Simulation summary

DFT-PBE gives HgMgSe4Zn2 (space group No. 25) (+1% biaxial strain in the (001) plane) a strain-induced change in total energy of 0.797 meV atom⁻¹ and an average of the two in-plane principal stresses (tension taken as positive) of 0.530 GPa.
MACE-MPA-0 (machine-learned potential) predicts that HfS8Ti2Zr (space group No. 35) (+2% biaxial strain in the (001) plane) has a strain-induced change in total energy of 6.965 meV atom⁻¹ and an average of the two in-plane principal stresses (tension taken as positive) of 2.566 GPa.
GFN1-xTB (tight binding) gives Pb2SeTe (space group No. 99) (-0.5% uniaxial strain along [001]) a strain-induced change in total energy of 0.139 meV atom⁻¹ and a uniaxial stress (+ tensile, − compressive) of -0.291 GPa.
DFT-PBEsol gives Ge9Si3Sn4 (space group No. 156) (+3% uniaxial strain along [0001], other dimensions held) a strain-induced change in total energy of 8.964 meV atom⁻¹ and a uniaxial stress (+ tensile, − compressive) of 3.765 GPa.